Pb4Sn4Se2Te5S (C2/m) by r2SCAN (remark: doubtful: the cell and its end members may not have kept one structure) -> energy of mixing from Pb2Sn2SeTe3 and Pb2Sn2SeS3 in the Cmmm structure 6.504 meV/atom